Computed values

Calculations on LiNiVO4 (Imma) with r2SCAN+U yield a computed lowest direct bandgap of 3.04 eV.
With r2SCAN, against HSE06's band edges, we obtain for N on O's site in Cd2TiO4 (Fd-3m) a donor energy level below the bottom of the conduction band of 2.78 eV, an energy depth of the deepest N-related level of 1.75 eV and an E_A − E_V of 1.75 eV.
Calculations on the (211) surface of L12 Ni3Ge (Pm-3m) with r2SCAN+rVV10 yield a work function Φ of 4.71 eV.
With r²SCAN, we obtain for Al4GeO8 (No. 216) a shear modulus G of 103 GPa and an elastic modulus of 257 GPa.
Calculations on the (0 1 2) facet of Cs2AgVTe4 (No. 70) with r2SCAN+rVV10 yield a surface energy σ of 0.24 J/m^2.
With HSE06+D3, we obtain for YSI (No. 160) a computed electronic band gap of 3.59 eV.
With a search for hops corrected in HSE06 (with a learned potential, which alone relaxed some or all structures), we obtain for K2MgSiS4 (No. 70) (ion: K, by: vacancy, directions: 1) a K vacancy migration barrier along the lowest-energy path (HSE06) of 0.22 eV.
Calculations on CsScF4 (No. 189) with r²SCAN yield an average volume per atom of 19.1 A^3/atom.
Calculations on MoAl3 (No. 71) with r²SCAN yield a net spin moment of 0.00 Bohr magnetons per atom.
With r²SCAN, we obtain for ScZrTe2 (No. 164) (remark: the magnetic order is undecided) a net spin moment of 0.00 Bohr magnetons per atom.
Calculations on a Ru interstitial in SrCa2O3 (No. 164) with r2SCAN, against HSE06's band edges yield a donor energy level below the bottom of the conduction band of 1.92 eV, an E_A − E_V of 3.88 eV and a trap depth of the deepest defect level, relative to the nearest band edge of 2.45 eV.
With r²SCAN, we obtain for the (0001) facet of CuAu4 (No. 166) a work function Φ of 5.25 eV.
Calculations on MgZn5BeAl10GeO24 (No. 8) with r²SCAN yield an average volume per atom of 9.3 A^3/atom.
With r2SCAN+U, we obtain for LiSr6La2V3O16 (P-1) a computed electronic band gap of 0.78 eV.
With r²SCAN, we obtain for B2 PdAl (No. 221) a shear modulus G of 60 GPa and an elastic modulus of 161 GPa.
Calculations on the (1 0 0) facet of ScPd6Sn (No. 123) with r²SCAN yield a work function Φ of 4.48 eV.